Relaxed structures from a DFT study of K on Al's site in GaAl3P4 (P-43m)

They can include metastable forms and reference structures, such as a clean host or a free molecule. Learned potentials proposed many of the starting structures, and made any amorphous part.

A periodic cell (Al35Ga12KP48, charge -1, atomic moments summing to 0.5 μB), relaxed in r2SCAN:
96
Lattice="5.4726 10.9453 5.4726 5.4726 5.4726 -10.9453 -5.4726 10.9453 -5.4726" pbc="T T T"
Al -0.002 13.695 -13.683
Al 2.766 21.888 -13.62
P 1.36 15.062 -12.318
P 4.1 17.784 -12.315
Al 2.721 13.713 -10.961
Ga -0.028 16.398 -10.917
Al 2.749 19.167 -10.927
Ga 5.468 21.894 -10.948
P 3.584 10.08 -10.094
P 6.85 12.298 -9.562
P 1.305 12.384 -9.607
P 4.104 15.045 -9.575
P 1.372 17.779 -9.571
P 6.839 17.774 -9.571
P 4.115 20.526 -9.562
P -1.397 15.029 -9.547
K 5.168 8.514 -8.521
Al 0.009 8.209 -8.214
Al -2.723 10.941 -8.218
Al 2.624 11.058 -8.182
Al -0.026 13.709 -8.201
Al 5.467 13.671 -8.214
Al 2.726 16.409 -8.21
Al 8.212 16.404 -8.204
Al -0.008 19.136 -8.215
Al 5.442 19.139 -8.235
Al 2.731 21.892 -8.21
Al 2.729 5.433 -8.149
P -1.334 12.303 -6.877
P 1.363 20.514 -6.851
P 6.775 20.539 -6.909
P 1.393 9.555 -6.84
P 4.117 12.3 -6.836
P 1.374 15.041 -6.834
P 6.842 15.034 -6.843
P 4.102 17.772 -6.844
P 4.084 23.28 -6.849
P 3.982 6.693 -6.703
P 6.992 9.691 -6.695
Al 8.098 19.112 -5.589
Ga -0.006 5.471 -5.464
Ga -5.41 10.908 -5.478
Ga 0.006 10.936 -5.486
Al -2.709 13.613 -5.474
Al 2.739 13.664 -5.471
Al 8.223 13.683 -5.458
Ga -0.004 16.397 -5.463
Ga 5.48 16.408 -5.469
Al 2.738 19.149 -5.488
Ga 5.443 21.905 -5.491
Al 2.737 8.14 -5.443
Ga 5.535 10.944 -5.438
P -3.956 12.166 -4.215
P 1.337 6.828 -4.065
P -1.341 9.557 -4.129
P 4.11 9.565 -4.114
P 1.376 12.297 -4.102
P 6.84 12.357 -4.06
P -1.382 15.04 -4.101
P 4.098 15.045 -4.107
P 9.579 15.06 -4.102
P 1.384 17.772 -4.122
P 6.855 17.775 -4.09
P 4.109 20.513 -4.117
Al 0.01 8.237 -2.762
Al -2.709 10.917 -2.76
Al 0.027 19.146 -2.762
Al 2.72 5.458 -2.727
Al 2.744 10.918 -2.742
Al -0.009 13.667 -2.744
Al 5.44 13.675 -2.712
Al 2.731 16.403 -2.735
P 4.097 6.825 -1.363
P -1.403 6.913 -1.44
P 1.372 9.572 -1.362
P 4.079 12.298 -1.362
P 1.358 15.037 -1.37
P 6.79 15.019 -1.356
P -1.334 17.83 -1.375
P 4.108 17.779 -1.385
P 1.388 20.493 -1.42
P 1.368 4.081 -1.349
Ga 0.028 5.583 -0.113
Al 2.735 8.195 0.003
Ga -0.007 10.945 -0.009
Ga 5.469 10.935 -0.003
Al 2.723 13.674 0.004
Al 8.186 13.682 0.01
Al 2.748 19.154 -0.021
P 4.102 9.568 1.367
P 6.829 12.306 1.376
P 4.092 15.041 1.372
P 1.365 17.807 1.353
Al 5.464 13.679 2.742
Al 2.719 16.427 2.705
P 4.114 12.297 4.109

A periodic cell (Al17Ga6KP24, charge +1, atomic moments summing to 0.5 μB), relaxed in r2SCAN with forces of up to 0.18 eV/Å left:
48
Lattice="-5.4726 -5.4726 5.4726 -5.4726 5.4726 5.4726 -5.4726 0 -10.9453" pbc="T T T"
P -7.171 1.013 -6.492
Al -8.111 -2.711 -5.532
Ga -5.415 -0.084 -5.371
Al -8.267 2.77 -5.391
P -9.199 -4.49 -4.463
P -9.594 1.353 -4.068
P -6.858 -1.397 -4.037
K -11.231 -3.081 -3.094
Al -5.472 2.695 -2.76
Al -8.235 -0.018 -2.659
Al -2.748 -0.021 -2.748
Al -10.945 2.742 -2.749
P -6.858 -4.091 -1.355
P -9.577 -1.374 -1.378
P -4.119 -1.363 -1.373
P -12.265 1.354 -1.398
P -6.836 1.383 -1.373
P -9.582 4.097 -1.376
Al -8.237 -2.68 -0.025
Ga -10.858 -0.017 -0.033
Ga -5.497 -0.016 -0.019
Al -8.213 2.726 -0.005
P -12.249 -1.392 1.335
P -6.853 4.112 1.343
P -9.547 -4.104 1.362
P -6.857 -1.357 1.376
P -4.106 1.35 1.352
P -9.589 1.394 1.372
Al -5.535 -2.731 2.725
Al -2.837 -0.103 2.708
Al -8.224 0.022 2.708
Al -5.492 2.731 2.66
Al -13.575 -0.094 2.785
Al -10.94 2.712 2.763
P -9.624 -1.343 4.038
P -4.091 4.035 4.034
P -6.852 -4.123 4.102
P -4.164 -1.433 4.134
P -6.861 1.423 4.054
Al -8.313 -2.764 5.368
Ga -5.452 0.097 5.397
Ga -5.499 5.372 5.371
Ga -10.968 0.002 5.455
Al -8.235 2.75 5.457
P -7.197 -1.013 6.493
P -9.635 1.413 6.823
P -6.845 4.099 6.832
Al -8.293 0.1 8.239

A periodic cell (Al17Ga6KP24, charge +3, net moment 1 μB), relaxed in HSE06:
48
Lattice="-5.4726 -5.4726 5.4726 -5.4726 5.4726 5.4726 -5.4726 0 -10.9453" pbc="T T T"
Al -8.268 -0.281 -8.084
P -9.405 3.996 -6.81
P -7.128 0.552 -6.047
Ga -4.946 0.058 -5.566
Al -8.377 -2.882 -5.485
Al -8.269 2.583 -5.212
P -7.071 -1.128 -4.454
P -12.295 4.113 -4.098
P -9.596 -4.101 -3.963
P -9.812 1.307 -4.019
Al -5.407 -2.627 -2.876
Al -2.597 -0.126 -2.752
Al -8.231 0.092 -2.785
Al -5.389 2.625 -2.756
Al -11.05 2.745 -2.677
K -11.837 -2.652 -2.555
P -9.423 4.003 -1.468
P -4.095 -1.353 -1.43
P -12.412 1.311 -1.422
P -6.738 1.328 -1.379
P -9.381 -1.224 -1.237
Al -8.072 -2.742 -0.04
Ga -5.421 -0.059 0.02
Ga -11.002 0.02 -0.044
Al -8.093 2.707 -0.045
Ga -16.237 -0.055 0.092
P -9.589 1.417 1.265
P -6.725 4.113 1.253
P -9.331 -4.078 1.436
P -12.196 -1.439 1.39
P -6.888 -1.298 1.363
P -4.058 1.23 1.5
Al -13.615 -0.004 2.639
Al -5.623 -2.703 2.734
Al -8.165 0.163 2.681
Al -5.356 2.82 2.676
P -12.266 1.45 3.933
P -6.824 1.57 3.976
P -6.699 -4.295 4.07
P -4.287 -1.49 4.161
P -9.206 -1.116 4.423
Ga -5.599 0.087 5.292
Al -8.189 -3.188 5.418
Ga -10.948 0.176 5.442
Al -8.199 2.796 5.449
P -7.614 -1.047 6.076
P -9.675 1.56 6.827
Al -8.425 0.092 8.121

A periodic cell (Al17Ga6KP24, charge +2, net moment 4 μB), relaxed in HSE06:
48
Lattice="-5.4726 -5.4726 5.4726 -5.4726 5.4726 5.4726 -5.4726 0 -10.9453" pbc="T T T"
P -7.156 1.027 -6.525
Al -8.135 -2.707 -5.53
Ga -5.416 -0.085 -5.394
Al -8.289 2.761 -5.412
P -9.268 -4.44 -4.415
P -9.613 1.356 -4.07
P -4.093 1.356 -4.095
P -6.846 -1.412 -4.049
Al -8.12 0.089 -2.762
K -10.951 -2.741 -2.732
Al -5.457 -2.736 -2.681
Al -2.736 -0.024 -2.737
Al -10.949 2.752 -2.735
P -6.841 -4.106 -1.365
P -4.103 -1.356 -1.358
P -12.285 1.357 -1.399
P -6.797 1.415 -1.352
P -9.573 4.091 -1.375
P -9.252 -1.059 -1.052
Ga -5.467 -0.003 -0.003
Al -8.199 2.749 0.003
Al -8.123 -2.78 0.089
Ga -10.964 0.084 0.08
P -12.273 -1.415 1.341
P -6.819 -1.336 1.407
P -9.561 1.426 1.406
P -4.106 1.365 1.367
P -6.843 4.117 1.357
Al -10.913 -2.742 2.725
Al -5.508 -2.743 2.746
Al -2.827 -0.089 2.694
Al -8.21 0.022 2.736
Al -5.489 2.737 2.681
Al -13.593 -0.088 2.778
P -6.856 -4.115 4.095
P -4.149 -1.415 4.13
P -9.6 -1.338 4.064
P -6.859 1.425 4.065
P -4.101 4.059 4.051
Al -8.297 -2.781 5.385
Ga -5.456 0.084 5.392
Ga -5.53 5.389 5.392
Ga -10.952 -0.003 5.472
Al -8.221 2.749 5.468
P -7.167 -1.059 6.524
P -9.623 1.416 6.823
P -6.847 4.092 6.847
Al -8.302 0.089 8.233

A periodic cell (Al17Ga6KP24, charge +1, net moment 1 μB), relaxed in HSE06:
48
Lattice="-5.4726 -5.4726 5.4726 -5.4726 5.4726 5.4726 -5.4726 0 -10.9453" pbc="T T T"
P -9.574 -1.45 -6.834
P -7.182 0.94 -6.484
Al -8.234 -2.833 -5.426
Ga -5.385 -0.138 -5.416
Al -8.3 2.723 -5.39
P -9.604 -4.096 -4.061
P -6.832 -1.455 -4.082
P -9.626 1.328 -4.052
P -4.078 1.337 -4.12
P -12.272 4.083 -4.142
Al -2.707 -0.03 -2.755
Al -8.087 0.054 -2.788
Al -10.967 2.735 -2.719
K -11.362 -2.391 -2.385
P -4.073 -1.37 -1.374
P -12.309 1.353 -1.382
P -6.77 1.403 -1.38
P -9.534 4.071 -1.41
P -9.195 -1.06 -1.048
Ga -16.329 0.01 0.018
Ga -5.438 -0.01 -0.02
Al -8.18 2.731 -0.026
Al -8.097 -2.816 0.051
Ga -10.953 0.073 0.07
P -12.293 -1.406 1.341
P -6.821 4.099 1.331
P -6.8 -1.354 1.38
P -9.549 1.419 1.396
P -4.069 1.354 1.353
Al -5.5 -2.751 2.744
Al -10.909 -2.74 2.686
Al -2.784 -0.13 2.667
Al -13.698 0.005 2.661
Al -8.185 0.013 2.709
Al -5.447 2.748 2.672
Al -10.928 2.725 2.789
P -9.576 -1.357 4.033
P -6.823 1.416 4.035
P -6.81 -4.162 4.089
P -12.304 1.319 4.069
P -4.077 4.062 4.064
Al -8.258 -2.81 5.345
Ga -10.934 -0.017 5.438
Ga -5.417 0.053 5.354
Al -8.181 2.738 5.453
P -7.197 -1.02 6.434
P -9.619 1.419 6.797
Al -8.305 0.096 8.209

A periodic cell (Al17Ga6KP24, net moment 2 μB), relaxed in HSE06 with forces of up to 0.12 eV/Å left:
48
Lattice="-5.4726 -5.4726 5.4726 -5.4726 5.4726 5.4726 -5.4726 0 -10.9453" pbc="T T T"
P -9.522 4.048 -6.894
P -9.586 -1.459 -6.807
P -7.195 0.907 -6.404
Al -8.19 -2.819 -5.416
Ga -5.357 -0.126 -5.368
Al -8.262 2.745 -5.358
P -9.532 -4.149 -4.102
P -12.263 4.099 -4.131
P -6.832 -1.426 -4.043
P -9.592 1.353 -4.026
K -11.564 -2.662 -2.674
Al -8.159 -0.006 -2.674
Al -2.7 -0.012 -2.74
Al -10.952 2.745 -2.706
P -4.069 -1.361 -1.363
P -12.275 1.364 -1.362
P -6.775 1.398 -1.369
P -9.52 4.086 -1.387
P -9.458 -1.299 -1.298
Al -8.17 -2.694 -0.008
Ga -16.293 -0.007 0.006
Ga -10.848 0.006 0.003
Ga -5.442 0 -0.006
Al -8.173 2.726 -0.007
P -6.811 4.116 1.341
P -9.51 -4.108 1.363
P -12.253 -1.384 1.35
P -6.81 -1.342 1.388
P -9.557 1.419 1.394
P -4.035 1.357 1.365
Al -10.915 -2.754 2.692
Al -2.78 -0.141 2.714
Al -13.654 -0.002 2.68
Al -8.182 0.038 2.711
Al -5.432 2.754 2.662
Al -5.515 -2.729 2.75
Al -10.923 2.722 2.791
P -9.589 -1.338 4.027
P -6.806 1.44 4.042
P -6.801 -4.15 4.114
P -12.317 1.358 4.1
Al -8.263 -2.771 5.34
Ga -10.94 0.014 5.442
Ga -5.385 0.093 5.378
Al -8.178 2.75 5.467
P -7.232 -0.929 6.391
P -9.62 1.437 6.819
Al -8.28 0.128 8.232

A periodic cell (Al17Ga6KP24, charge -1, net moment 1 μB), relaxed in HSE06:
48
Lattice="-5.4726 -5.4726 5.4726 -5.4726 5.4726 5.4726 -5.4726 0 -10.9453" pbc="T T T"
Al -8.187 -0.069 -8.13
P -9.529 4.031 -6.875
P -9.577 -1.448 -6.797
P -6.933 1.166 -6.676
Ga -10.85 5.415 -5.455
Al -8.17 -2.828 -5.426
Ga -5.477 -0.081 -5.418
Al -8.185 2.641 -5.45
P -9.454 -4.246 -4.159
P -4.069 1.323 -4.093
P -12.289 4.086 -4.089
P -6.837 -1.43 -4.032
P -9.575 1.349 -4.044
K -11.288 -2.414 -2.985
Al -5.479 -2.751 -2.669
Al -8.161 -0.01 -2.662
Al -2.722 -0.022 -2.717
Al -10.934 2.722 -2.715
P -12.267 1.34 -1.371
P -6.775 1.396 -1.358
P -9.554 4.073 -1.354
P -4.092 -1.376 -1.339
P -9.411 -1.271 -1.216
Al -8.187 -2.729 0.04
Ga -10.876 -0.018 0.038
Ga -5.458 -0.008 0.023
Al -8.196 2.715 0
P -12.285 -1.422 1.354
P -6.824 -1.361 1.419
P -4.055 1.331 1.395
P -9.579 1.415 1.417
P -6.833 4.103 1.357
Al -10.924 -2.761 2.688
Al -13.652 -0.057 2.718
Al -8.202 0.029 2.725
Al -5.435 2.754 2.671
Al -5.519 -2.721 2.79
P -9.611 -1.349 4.04
P -6.825 1.444 4.043
P -6.819 -4.154 4.137
P -12.332 1.347 4.123
Al -8.301 -2.789 5.365
Ga -5.397 0.097 5.378
Ga -10.96 0.006 5.463
Al -8.188 2.749 5.494
P -7.342 -0.862 6.321
P -9.646 1.439 6.842
Al -8.31 0.114 8.247

A periodic cell (Al17Ga6KP24, charge -2), relaxed in HSE06:
48
Lattice="-5.4726 -5.4726 5.4726 -5.4726 5.4726 5.4726 -5.4726 0 -10.9453" pbc="T T T"
Al -8.224 -0.08 -8.147
P -9.595 -1.453 -6.794
P -6.945 1.166 -6.713
Al -8.218 2.629 -5.482
Ga -10.876 5.391 -5.489
Al -8.182 -2.836 -5.447
Ga -5.504 -0.083 -5.432
P -9.438 -4.301 -4.205
P -9.587 1.337 -4.066
P -4.086 1.306 -4.099
P -12.308 4.075 -4.096
P -6.857 -1.437 -4.036
K -11.173 -2.437 -2.979
Al -5.479 2.707 -2.809
Al -5.488 -2.751 -2.675
Al -8.176 0 -2.673
Al -2.728 -0.036 -2.722
Al -10.942 2.704 -2.737
P -12.279 1.341 -1.385
P -6.785 1.391 -1.363
P -9.577 4.068 -1.367
P -4.098 -1.39 -1.337
P -9.387 -1.241 -1.177
Al -8.188 -2.742 0.05
Ga -10.902 -0.006 0.037
Ga -5.47 -0.018 0.026
Al -8.212 2.712 -0.007
P -12.312 -1.44 1.323
P -6.839 4.108 1.329
P -6.852 -1.357 1.427
P -4.069 1.332 1.372
P -9.586 1.41 1.422
Al -5.448 2.756 2.65
Al -13.654 -0.076 2.709
Al -5.535 -2.717 2.787
Al -8.219 0.023 2.762
P -9.642 -1.396 4.014
P -6.812 1.455 4.021
P -4.067 4.033 4.04
P -6.839 -4.156 4.126
P -12.337 1.341 4.114
Al -8.279 -2.747 5.387
Ga -10.934 0.001 5.449
Ga -5.466 0.058 5.4
Al -8.198 2.704 5.493
P -7.346 -0.888 6.33
P -9.67 1.44 6.866
Al -8.275 0.071 8.189

A periodic cell (Al17Ga6KP24, charge -1, net moment 1 μB), relaxed in HSE06:
48
Lattice="-5.4726 -5.4726 5.4726 -5.4726 5.4726 5.4726 -5.4726 0 -10.9453" pbc="T T T"
Al -8.206 -0.078 -8.138
P -9.583 -1.465 -6.796
P -6.939 1.172 -6.703
Al -8.195 2.63 -5.456
Ga -10.868 5.391 -5.468
Al -8.168 -2.841 -5.435
Ga -5.493 -0.082 -5.428
P -9.446 -4.283 -4.19
P -9.582 1.332 -4.051
P -4.074 1.307 -4.097
P -12.3 4.074 -4.085
P -6.847 -1.437 -4.038
K -11.236 -2.431 -3.004
Al -5.45 2.697 -2.786
Al -5.494 -2.764 -2.675
Al -8.163 -0.013 -2.664
Al -2.726 -0.036 -2.721
Al -10.933 2.711 -2.723
P -4.102 -1.391 -1.351
P -12.266 1.329 -1.382
P -6.777 1.389 -1.357
P -9.565 4.071 -1.359
P -9.406 -1.261 -1.2
Al -8.194 -2.74 0.041
Ga -10.89 -0.022 0.042
Ga -5.466 -0.025 0.017
Al -8.208 2.707 -0.007
P -12.287 -1.442 1.35
P -6.829 -1.376 1.416
P -4.072 1.323 1.388
P -9.585 1.409 1.416
P -6.842 4.087 1.353
Al -13.655 -0.075 2.71
Al -8.213 0.013 2.718
Al -5.449 2.737 2.672
Al -5.515 -2.733 2.78
P -9.616 -1.361 4.042
P -6.846 1.429 4.041
P -6.818 -4.162 4.126
P -12.346 1.334 4.12
P -4.066 4.015 4.063
Al -8.306 -2.808 5.361
Ga -5.412 0.087 5.369
Ga -10.971 -0.007 5.459
Al -8.199 2.743 5.491
P -7.344 -0.889 6.329
P -9.647 1.419 6.833
Al -8.313 0.096 8.247

A periodic cell (Al17Ga6KP24, charge +4), relaxed in HSE06 with forces of up to 0.12 eV/Å left:
48
Lattice="-5.4726 -5.4726 5.4726 -5.4726 5.4726 5.4726 -5.4726 0 -10.9453" pbc="T T T"
P -9.107 -0.83 -6.705
P -7.535 0.745 -6.485
Al -8.336 -2.624 -5.413
Ga -10.888 0.009 -5.437
Ga -5.64 -0.175 -5.287
Al -8.512 2.648 -5.313
P -10.138 -3.646 -4.282
P -11.882 -1.826 -4.296
P -6.966 -1.49 -3.877
P -9.748 1.32 -3.864
Al -2.8 -0.053 -2.935
Al -13.502 -0.227 -2.764
Al -11.067 2.793 -2.656
Al -8.193 0.134 -2.576
K -10.919 -2.797 -1.482
P -4.036 -1.497 -1.521
P -12.524 1.446 -1.367
P -6.686 1.459 -1.447
P -6.933 -4.081 -1.321
P -9.712 4.135 -1.303
P -9.259 -0.561 -0.48
Ga -5.36 -0.026 -0.178
Al -8.092 2.804 -0.147
Ga -11.406 0.094 0.098
Al -8.076 -2.638 0.233
P -9.254 1.119 1.081
P -4.085 1.457 1.141
P -9.676 -4.06 1.275
P -6.797 4.084 1.303
P -6.517 -1.363 1.416
P -12.592 -1.34 1.465
Al -2.646 0.105 2.288
Al -5.41 -3.084 2.453
Al -10.912 -2.615 2.67
Al -7.984 -0.056 2.732
Al -5.42 2.716 2.652
Al -13.931 0.129 2.847
Al -10.995 2.602 2.757
P -6.883 -4.174 3.873
P -9.493 -1.3 3.992
P -6.711 1.342 4.075
Ga -5.517 -5.434 5.28
Al -8.127 -2.75 5.258
Ga -10.92 -0.052 5.401
Al -8.113 2.692 5.358
P -9.324 1.169 6.72
P -6.761 4.077 6.688
P -9.535 -1.409 9.533

A periodic cell (Al17Ga6KP24), relaxed in HSE06:
48
Lattice="-5.4726 -5.4726 5.4726 -5.4726 5.4726 5.4726 -5.4726 0 -10.9453" pbc="T T T"
P -9.569 -1.448 -6.817
P -7.167 0.923 -6.397
Ga -10.841 0.092 -5.566
Al -8.186 -2.812 -5.41
Ga -5.363 -0.122 -5.354
Al -8.237 2.743 -5.362
P -9.532 -4.131 -4.091
P -12.246 4.106 -4.12
P -6.835 -1.431 -4.021
P -9.578 1.351 -4.025
K -11.753 -2.726 -2.763
Al -5.458 2.71 -2.773
Al -8.186 -0.037 -2.652
Al -2.695 -0.011 -2.734
Al -10.945 2.745 -2.699
P -6.841 -4.11 -1.354
P -14.969 -1.404 -1.415
P -9.545 -1.377 -1.361
P -4.067 -1.364 -1.364
P -12.269 1.363 -1.352
P -6.786 1.38 -1.362
P -9.524 4.089 -1.379
Al -8.202 -2.687 -0.025
Ga -16.28 0.005 0.009
Ga -10.835 -0.016 -0.011
Ga -5.433 -0.001 0.001
Al -8.169 2.73 -0.004
P -9.515 -4.105 1.379
P -12.254 -1.373 1.363
P -6.824 -1.346 1.372
P -9.552 1.409 1.385
P -4.025 1.37 1.371
P -6.802 4.112 1.35
Al -5.515 -2.72 2.737
Al -2.758 -0.125 2.727
Al -13.654 0.01 2.696
Al -8.181 0.035 2.709
Al -5.413 2.767 2.678
Al -10.92 2.708 2.791
P -9.589 -1.339 4.033
P -6.802 1.44 4.036
P -6.79 -4.14 4.109
Al -8.248 -2.756 5.338
Ga -10.933 0.019 5.453
Al -8.162 2.762 5.466
P -7.215 -0.909 6.371
P -9.601 1.447 6.819
Al -8.255 0.136 8.217

A periodic cell (Al17Ga6KP24), relaxed in HSE06:
48
Lattice="-5.4726 -5.4726 5.4726 -5.4726 5.4726 5.4726 -5.4726 0 -10.9453" pbc="T T T"
P -9.586 -1.455 -6.81
P -7.178 0.898 -6.382
Ga -10.838 0.11 -5.572
Al -8.189 -2.815 -5.411
Al -8.251 2.743 -5.353
Ga -5.346 -0.135 -5.343
P -9.529 -4.144 -4.094
P -12.247 4.104 -4.121
P -6.832 -1.429 -4.03
P -9.579 1.352 -4.018
K -11.682 -2.724 -2.75
Al -5.464 2.717 -2.778
Al -8.182 -0.037 -2.654
Al -2.693 -0.01 -2.733
Al -10.943 2.743 -2.696
P -14.967 -1.413 -1.424
P -4.066 -1.362 -1.365
P -12.273 1.367 -1.35
P -6.785 1.38 -1.364
P -9.516 4.085 -1.376
P -9.532 -1.363 -1.342
Al -8.193 -2.688 -0.018
Ga -16.277 -0.004 0.004
Ga -10.841 -0.009 -0.006
Ga -5.431 0.001 -0.001
Al -8.165 2.726 0
P -6.803 4.12 1.346
P -9.511 -4.103 1.382
P -12.263 -1.373 1.353
P -6.818 -1.34 1.376
P -9.555 1.413 1.386
P -4.023 1.37 1.373
Al -5.516 -2.723 2.737
Al -2.773 -0.142 2.724
Al -13.652 0.005 2.696
Al -8.182 0.04 2.708
Al -5.421 2.766 2.672
Al -10.921 2.714 2.79
P -9.597 -1.337 4.021
P -6.802 1.443 4.036
P -6.791 -4.14 4.114
P -12.313 1.365 4.112
Al -8.262 -2.755 5.328
Ga -10.937 0.018 5.445
Al -8.164 2.763 5.465
P -7.224 -0.9 6.366
P -9.612 1.447 6.811
Al -8.265 0.148 8.222

A periodic cell (Al17Ga6KP24, charge +1, net moment 3 μB), relaxed in HSE06:
48
Lattice="-5.4726 -5.4726 5.4726 -5.4726 5.4726 5.4726 -5.4726 0 -10.9453" pbc="T T T"
P -9.576 -1.452 -6.833
P -7.177 0.946 -6.502
Al -8.232 -2.827 -5.426
Ga -5.388 -0.135 -5.424
Al -8.301 2.719 -5.398
P -9.605 -4.107 -4.075
P -6.83 -1.449 -4.08
P -9.63 1.329 -4.054
P -4.082 1.336 -4.119
Al -2.711 -0.032 -2.756
Al -8.088 0.06 -2.789
Al -10.97 2.732 -2.716
K -11.312 -2.374 -2.364
P -4.08 -1.366 -1.371
P -12.314 1.349 -1.379
P -6.766 1.404 -1.386
P -9.533 4.068 -1.41
P -9.173 -1.038 -1.027
Ga -16.344 0.004 0.013
Ga -5.443 -0.007 -0.016
Al -8.178 2.728 -0.028
Al -8.097 -2.816 0.057
Ga -10.951 0.08 0.076
P -12.299 -1.404 1.332
P -6.823 4.101 1.328
P -6.8 -1.357 1.384
P -9.547 1.423 1.4
P -4.073 1.354 1.357
Al -5.496 -2.754 2.744
Al -10.911 -2.733 2.681
Al -2.787 -0.134 2.663
Al -13.699 0.004 2.661
Al -8.184 0.013 2.712
Al -5.452 2.75 2.672
Al -10.928 2.727 2.791
P -9.575 -1.36 4.031
P -6.821 1.414 4.037
P -6.815 -4.16 4.085
P -12.308 1.322 4.07
P -4.082 4.063 4.065
Al -8.262 -2.812 5.347
Ga -10.934 -0.019 5.434
Ga -5.419 0.048 5.356
Al -8.187 2.734 5.448
P -7.19 -1.037 6.442
P -9.619 1.413 6.795
P -6.806 4.073 6.802
Al -8.303 0.087 8.207

A periodic cell (Al17Ga6KP24, charge +3, net moment 1 μB), relaxed in DD-RSH-CAM:
48
Lattice="-5.4726 -5.4726 5.4726 -5.4726 5.4726 5.4726 -5.4726 0 -10.9453" pbc="T T T"
P -6.825 -1.359 -9.567
Al -8.269 -0.282 -8.079
P -9.401 3.995 -6.809
P -7.131 0.557 -6.049
Ga -4.942 0.062 -5.563
Al -8.371 -2.88 -5.485
Al -8.267 2.582 -5.209
P -7.07 -1.124 -4.458
P -9.589 -4.091 -3.954
P -9.808 1.311 -4.011
Al -5.407 -2.623 -2.884
Al -2.597 -0.126 -2.752
Al -8.232 0.086 -2.782
Al -5.387 2.626 -2.75
Al -11.051 2.748 -2.675
K -11.855 -2.663 -2.563
P -6.795 -4.015 -1.545
P -9.419 4.002 -1.47
P -4.092 -1.355 -1.434
P -12.413 1.312 -1.425
P -6.741 1.327 -1.38
P -9.392 -1.249 -1.264
Ga -10.997 0.011 -0.053
Al -8.075 -2.736 -0.044
Ga -5.42 -0.059 0.023
Al -8.094 2.705 -0.046
Ga -16.236 -0.051 0.096
P -9.588 1.415 1.264
P -6.728 4.11 1.253
P -9.325 -4.069 1.442
P -12.196 -1.441 1.393
P -6.893 -1.299 1.366
P -4.054 1.232 1.508
Al -13.611 -0.004 2.642
Al -5.625 -2.702 2.733
Al -8.165 0.164 2.682
Al -5.357 2.822 2.678
P -6.825 1.572 3.977
P -6.699 -4.294 4.067
P -4.286 -1.496 4.163
P -9.204 -1.121 4.419
Ga -5.597 0.086 5.298
Al -8.19 -3.191 5.418
Ga -10.948 0.179 5.439
Al -8.199 2.796 5.449
P -7.619 -1.049 6.078
P -9.673 1.564 6.829
Al -8.426 0.092 8.12

A periodic cell (Al17Ga6KP24, charge +2, net moment 4 μB), relaxed in DD-RSH-CAM:
48
Lattice="-5.4726 -5.4726 5.4726 -5.4726 5.4726 5.4726 -5.4726 0 -10.9453" pbc="T T T"
P -7.162 1.03 -6.529
Al -8.133 -2.707 -5.53
Ga -5.415 -0.083 -5.395
Al -8.291 2.761 -5.411
P -9.263 -4.436 -4.411
P -9.611 1.359 -4.065
P -4.089 1.36 -4.092
P -6.848 -1.413 -4.048
Al -8.119 0.089 -2.762
K -10.951 -2.742 -2.732
Al -5.457 -2.736 -2.682
Al -2.736 -0.024 -2.737
Al -10.949 2.753 -2.735
P -6.843 -4.103 -1.369
P -4.1 -1.359 -1.361
P -12.288 1.359 -1.403
P -6.799 1.419 -1.354
P -9.57 4.089 -1.378
P -9.247 -1.063 -1.056
Ga -5.467 -0.003 -0.003
Al -8.199 2.749 0.003
Al -8.122 -2.78 0.089
Ga -10.966 0.083 0.078
P -12.276 -1.42 1.343
P -6.821 -1.338 1.411
P -9.559 1.427 1.408
P -4.104 1.368 1.37
P -6.845 4.113 1.359
Al -10.913 -2.742 2.724
Al -5.508 -2.743 2.746
Al -2.829 -0.088 2.694
Al -8.21 0.022 2.736
Al -5.489 2.738 2.682
Al -13.591 -0.088 2.778
P -4.098 4.057 4.049
P -6.859 -4.112 4.093
P -4.146 -1.419 4.128
P -9.597 -1.341 4.061
P -6.862 1.426 4.064
Al -8.298 -2.781 5.385
Ga -5.454 0.082 5.393
Ga -5.53 5.391 5.394
Ga -10.952 -0.004 5.472
Al -8.22 2.749 5.469
P -7.172 -1.063 6.528
P -9.622 1.419 6.825
P -6.85 4.09 6.85
Al -8.304 0.09 8.233

A periodic cell (Al17Ga6KP24, charge +1, net moment 1 μB), relaxed in DD-RSH-CAM:
48
Lattice="-5.4726 -5.4726 5.4726 -5.4726 5.4726 5.4726 -5.4726 0 -10.9453" pbc="T T T"
P -9.572 -1.459 -6.834
P -7.194 0.942 -6.483
Al -8.23 -2.834 -5.427
Ga -5.383 -0.133 -5.42
Al -8.304 2.725 -5.389
P -9.601 -4.087 -4.054
P -6.833 -1.455 -4.083
P -4.073 1.341 -4.118
P -12.274 4.082 -4.14
P -9.625 1.329 -4.047
Al -2.708 -0.031 -2.755
Al -8.084 0.055 -2.789
Al -10.968 2.737 -2.719
K -11.365 -2.399 -2.375
P -4.07 -1.374 -1.375
P -12.31 1.354 -1.387
P -6.77 1.406 -1.382
P -9.53 4.069 -1.415
P -9.192 -1.062 -1.056
Al -8.097 -2.814 0.048
Ga -16.328 0.015 0.02
Ga -5.439 -0.011 -0.019
Al -8.18 2.73 -0.028
Ga -10.953 0.072 0.069
P -12.298 -1.409 1.342
P -6.823 4.096 1.333
P -6.804 -1.358 1.382
P -9.546 1.421 1.397
P -4.066 1.356 1.357
Al -5.501 -2.751 2.745
Al -10.909 -2.739 2.684
Al -2.787 -0.132 2.668
Al -13.696 0.007 2.66
Al -8.185 0.012 2.709
Al -5.447 2.749 2.672
Al -10.927 2.727 2.788
P -9.572 -1.362 4.031
P -6.825 1.418 4.032
P -6.813 -4.16 4.087
P -12.305 1.322 4.066
P -4.077 4.062 4.062
Al -8.258 -2.811 5.346
Ga -10.933 -0.018 5.438
Ga -5.415 0.051 5.353
Al -8.18 2.737 5.454
P -7.2 -1.024 6.437
P -9.617 1.422 6.8
Al -8.304 0.095 8.208
